First-principles data

According to MS-PBEl, a (001) slab of F6 Li2 Sn1 in P42/mnm (film 13.8 angstroms in thickness) has a VBM depth below vacuum of 8.79 eV.
According to GGA-PBEsol, a (100) slab of ordered CdSn0.5Ge0.5P2 in I-4 (film 14.5 angstroms in thickness) has a VBM depth below vacuum of 4.97 eV.
At the r2SCAN meta-GGA level, a (10-10) slab of Ba1 Bi2 Li4 in R-3m (film 5.6 angstroms in thickness) (remark: doubtful: the cells may differ in a second way, such as a distortion that only some of them made, so their differences needn't come from the stated change) shows a VBM depth below vacuum of 3.12 eV.
At the r2SCAN meta-GGA level, a (100) slab of Gd1 K1 Na1 O5 Ta1 in P4/nmm (film 11.3 angstroms in thickness) shows a VBM depth below vacuum of 4.06 eV.